[DD-PBE0 on HSE06 geometries] 4H-silicon carbide, Be-on-Si substitution complexed with a vanadium-on-Si substitution, 4H polytype, charge 0, spin 1/2, on the hexagonal site of Si and the quasi-cubic site of Si, about C1 symmetry, nucleus: Si with 4 C at 1.86 to 1.90 Å, 1.86 Å from the atom with the most spin, the 2nd highest in isotropic coupling's size of 3 such (remark: the isotropic part lacks core polarization): isotropic ²⁹Si hyperfine coupling a = 22.4 MHz, axial ²⁹Si hyperfine coupling b (A∥ = a + 2b) = 0.62 MHz
[DD-PBE0 on HSE06 geometries] alpha-quartz SiO2 (P3221), Al on Si's site next to interstitial Na, charge +1, spin 1/2, about C1 symmetry, nucleus: Si with 4 O at 1.59 to 1.68 Å, 1.68 Å from the atom with the most spin (remark: HSE06, which gave the structure, may spread the hole too far; the isotropic part lacks core polarization): isotropic ²⁹Si hyperfine coupling a = 28.4 MHz, axial ²⁹Si hyperfine coupling b (A∥ = a + 2b) = -0.65 MHz
[hybrid DFT (HSE06)] diamond cubic Si (Fd-3m), Se on Si's site next to Sn on Si's site, charge +1, spin 1/2, about C3v symmetry, nucleus: Si with 4 Si at 2.35 to 2.36 Å, 3.7 Å from the atom with the most spin, mean of 6 alike (remark: probably depends on the cell's size; the isotropic part lacks core polarization): isotropic ²⁹Si hyperfine coupling a = -13.7 MHz, axial ²⁹Si hyperfine coupling b (A∥ = a + 2b) = -0.77 MHz
[DD-PBE0 on HSE06 geometries] β-silicon nitride, Ag_i, charge -2, spin 1/2, about Cs symmetry, nucleus: Si with 4 N at 1.67 to 1.74 Å, 5.55 Å from the atom with the most spin (remark: this charge is never the stable one; the isotropic part lacks core polarization): isotropic ²⁹Si hyperfine coupling a = -13.2 MHz, axial ²⁹Si hyperfine coupling b (A∥ = a + 2b) = -0.81 MHz